DFT results

NaLiTa2O6 (space group R3) by GGA-PBEsol -> electron effective mass m* 2.38 m0
rhombohedral PbSnSSe (space group R3m, no. 160), neutral Sn on the S site, pure-element reservoirs, 28-atom supercell by GGA-PBE -> E$_{form}$ 2.3 eV
dhcp Pd (0001) (space group P6$_{3}$/mmc, no. 194), 6.8 Å thin film by GGA-PBE -> specific surface energy 1.3 J/m² [experimental value: Pd (fcc, Fm-3m): mean surface energy = 2.1 J/m²]
monoclinic ordered Zr$_{0.5}$Ti$_{0.5}$GeSi (space group C2, no. 5) by PET-OMAD-S (machine-learned potential) -> lowest ω$_{opt}$(Γ) (< 0 if imaginary) 110.2 cm⁻¹
rhombohedral InCu$_{3}$O$_{2}$ (space group R$\bar{3}$m, no. 166), N at the O position, substitution level 1/8 by GGA-PBE -> unit-cell parameter a 5.899 Å, cell parameter along the c axis 9.791 Å, avg. dopant–NN distance (3 neighbors) 1.837 Å, change in cell volume per atom -1.545 %
rhombohedral PdCoOSe (space group R3m, no. 160) by MACE-MPA-0 (machine-learned potential) (remark: doubtful: it relaxed to a cell whose proportions differ from the given one's by over 8%) -> elastic stiffness c44 20.04 GPa
tetragonal TaVC$_{2}$ (110) (space group P4/mmm, no. 123), 6.5 Å thin film by revPBE+SOC -> electron work function 3.5 eV
La2YScO6 (space group Pm) by GGA-PBE (remark: doubtful: the cell and its end members may not have kept one structure) -> mixing energy relative to LaYO$_{3}$ and LaScO$_{3}$ in the P21/m structure 29.51 meV/atom
ThTi2O6 (space group C2/c), In substituting for Ti, 25% In by r²SCAN -> total spin moment per cell 1 μB, maximum site-projected spin moment 0.449 μB
orthorhombic ordered Ti$_{2}$Ta$_{0.5}$Nb$_{0.5}$Ru$_{3}$ (space group Amm2, no. 38) by PW91 (remark: doubtful) -> electronic DOS in a window of about ±0.4 eV centered on the Fermi energy 0.603 states/eV per atom
rhombohedral ScIn$_{2}$AlO$_{6}$ (space group R3, no. 146) by SevenNet-l3i5 (machine-learned potential) -> elastic stiffness c44 74.70 GPa, polycrystalline Poisson's ratio ν (Hill average) 0.299, speed of sound (longitudinal, polycrystalline) 6.858 km/s, isotropic aggregate V$_{S}$ 3.674 km/s, θ$_{D}$ from the mean sound velocity 539.5 K
orthorhombic ordered SnS$_{1.5}$Se$_{0.5}$ (space group Pmc2$_{1}$, no. 26), two-dimensional (2D) nanosheet, 2 layers thick by revPBE+D3(BJ) (remark: doubtful) -> E$_{vac}$ − E$_{CBM}$ 5.6 eV